| crystal | symmetry | theory | magnetic moment [μB/atom] |
|---|---|---|---|
| Co3Nb2O8 | C2/c | DFT (r2SCAN) | 0.00 |